Task: estimate the r2SCAN+rVV10 result for the reaction SiH2I2(g) → SiH2I* + I* (dissociative adsorption; the two halves go to neighbouring atoms of two dimers in one row) at whichever two nearby dimer atoms give the lowest path (bare Si and bare Si) on bare silicon (001) wafer surface, 2×1 reconstructed (A = 2.36 nm² per surface cell) (remark: not checked against measurements).
Answer: reactant adsorption energy (negative if bound) -0.78 eV and reaction energy relative to the separated reactants, product at the best site found -2.99 eV

Task: estimate the RPBE//r2SCAN+rVV10 result for the reaction O-H* + Ru(EtCp)(dmpd) → O-Ru(dmpd)* + EtCpH (first ligand exchange; dmpd = 2,4-dimethylpentadienyl) on α-cristobalite SiO2(101) with 4.9 single Si-OH groups per nm² (A = 1.63 nm² per surface cell) (remark: not checked against measurements).
Answer: reactant adsorption energy (negative if bound) 0.17 eV, overall reaction energy, from separated reactants to separated products 1.56 eV, overall reaction energy at the best site found, separated reactants to separated products 1.48 eV, ΔE_rxn from the separated reactants to the adsorbed products, prior to desorption 1.45 eV and E_des of the gaseous product 0.11 eV